Simulation summary

When an F atom (bonded to W; F-W 1.83 Å) of intact adsorbed WF6 on AlN(0001), with three F for every four top Al atoms (coverage 1.00 per nm²) is calculated with r2SCAN ΔSCF on r2SCAN+rVV10 geometries (remark: not checked against measurements; the slab has an unscreened polarization field; a bond of the surface opens; less sure, as electrons probably drifted into a level that the hole pulls down), the F 1s binding energy shift relative to F bonded to W in gas-phase WF6 is -0.58 eV and the final-state contribution to the F 1s core-level shift relative to F bonded to W in gas-phase WF6 is -1.29 eV.
We ran HSE06 ΔSCF on r2SCAN+rVV10 geometries on an F atom (bonded to Ga and In of the surface) of reacted NF3 (split into F2N (on As) and F (on Ga and In)) on pristine In0.5Ga0.5As(110) (surface coverage 0.69 nm⁻²) (remark: not checked against measurements; the alloy is an ordered stand-in; other products may be lower) and found that its F 1s binding energy shift relative to F bonded to N in gas-phase NF3 is -5.71 eV.